Simulation summary

At the r2SCAN+rVV10 level, C₈H₈HoNO₉ in P1̄, No. 2 shows a N 2p electron count per atom (filled states) of 3.7, a normalized first moment of the occupied N 2p projected density of states about the VBM of -6.45 eV, a H 1s electron count per atom (filled states) of 0.5, a normalized first moment of the occupied H 1s projected density of states about the VBM of -6.55 eV, a Ho 5d electron count per atom (filled states) of 1.2 and a normalized first moment of the occupied Ho 5d projected density of states about the VBM of -4.54 eV.
According to r²SCAN, Sc₄Rh₂InGa in R3̄m, No. 166 has a Sc 3d electron count per atom (filled states) of 1.8, an occupied Sc 3d band center relative to the Fermi level of -2.12 eV, a Rh 4d electron count per atom (filled states) of 8.4, an occupied Rh 4d band center relative to the Fermi level of -2.61 eV, an In 5s electron count per atom (filled states) of 1.2 and an occupied In 5s band center relative to the Fermi level of -6.35 eV.
At the r2SCAN+U level, CeAm₂TaO₆ in P2₁/c, No. 14 shows a Ce 5d electron count per atom (filled states) of 1.2, a normalized first moment of the occupied Ce 5d projected density of states about the VBM of -5.59 eV, a Ce 4f electron count per atom (filled states) of 1.2, a normalized first moment of the occupied Ce 4f projected density of states about the VBM of -0.88 eV, an Am 6d electron count per atom (filled states) of 0.9 and a normalized first moment of the occupied Am 6d projected density of states about the VBM of -5.56 eV.
At the r2SCAN+rVV10 level, C2H7O2N3 in P-1 shows a C 2p electron count per atom (filled states) of 2.9, a normalized first moment of the occupied C 2p projected density of states about the VBM of -5.30 eV, a H 1s electron count per atom (filled states) of 0.6, a normalized first moment of the occupied H 1s projected density of states about the VBM of -6.03 eV, an O 2p electron count per atom (filled states) of 4.6 and a normalized first moment of the occupied O 2p projected density of states about the VBM of -2.76 eV.
According to r2SCAN+rVV10, ZnMnTeSe in R3m, No. 160 has a Te 5p electron count per atom (filled states) of 5.1, a normalized first moment of the occupied Te 5p projected density of states about the VBM of -2.30 eV, a Se 4p electron count per atom (filled states) of 5.1 and a normalized first moment of the occupied Se 4p projected density of states about the VBM of -2.95 eV.
According to r²SCAN, Sr₅Ga₂Sb in I4/mcm, No. 140 has a Sb 5p electron count per atom (filled states) of 4.9 and an occupied Sb 5p band center relative to the Fermi level of -2.32 eV.
At the r²SCAN level, BiSc₃(BO₃)₄ in R32, No. 155 shows a Bi 6s electron count per atom (filled states) of 1.9, a normalized first moment of the occupied Bi 6s projected density of states about the VBM of -8.40 eV, a Bi 6p electron count per atom (filled states) of 1.2, a normalized first moment of the occupied Bi 6p projected density of states about the VBM of -3.90 eV, a Sc 3d electron count per atom (filled states) of 1.1 and a normalized first moment of the occupied Sc 3d projected density of states about the VBM of -3.30 eV.
At the r²SCAN level, Mg₄Pd₅Cu in P4/mmm, No. 123 shows a Pd 4d electron count per atom (filled states) of 9.6, an occupied Pd 4d band center relative to the Fermi level of -3.21 eV, a Cu 3d electron count per atom (filled states) of 9.8 and an occupied Cu 3d band center relative to the Fermi level of -2.23 eV.